With DFT-PBEsol, we obtain for CdZnO₂ (R3m) a cell length a of 3.353 Å and a cell length c of 17.00 Å.
With MACE-MPA-0 (machine-learned potential), we obtain for Hf₅ZrN₆ (C2/m) a ΔHf of -1.81 eV atom⁻¹.
Calculations on the Ti₂SiGe(010) surface (C2/m) (9.1 Å thin film) with r2SCAN+rVV10 (remark: doubtful: it includes the strain energy of another functional's geometry) yield a surface formation energy of 1.86 J/m².
With DFT-r2SCAN, we obtain for the neutral hydrogen interstitial (Hᵢ) in phoenicochroite (CrPb₂O₅) (32-site supercell) (remark: doubtful) a largest local spin magnetic moment μ_spin of 0.703 Bohr magnetons.